First-principles data

Pd2ZnAl6 (space group C2/m) | r²SCAN | real part of the relative permittivity at 633 nm: -23 | ε2 at 633 nm: 25
ZnInGa (space group F4̄3m) | r²SCAN | real part of the relative permittivity at 633 nm: -39 | ε2 at 633 nm: 21